First-principles data

compound, space group, case, method, net magnetic moment μ [μB per atom]
Ce₂SbO₂, #139, fixed Ce₂BiO₂ cell, PBE, 0.20